| Compound | Symmetry | Theory | Average electron effective mass [mₑ] |
|---|---|---|---|
| AcCl3 | P63/m | r²SCAN+D4 | 0.84 |